First-principles data

With r2SCAN meta-GGA, we obtain for FeCo₂Pd (space group C2/m) an average volume per atom of 13 A^3/atom.
With PET-OMat-S (machine-learned potential), we obtain for NbBPb₂ (space group R3m) (remark: doubtful: it relaxed to a cell whose proportions differ from the given one's by over 8%) a ΔEf of 0.3 eV/atom.
Calculations on Zn₄SnSiO₈ (space group P2/m) with rigid-ion Morse (force field) yield a softest optical mode frequency at q = 0 (negative if unstable) of -177.3 cm^-1.
Calculations on KCuNbN₂ (space group P4̄m2) with PET-MAD-S 1.6 (machine-learned potential) yield an average volume per atom of 17 A^3/atom.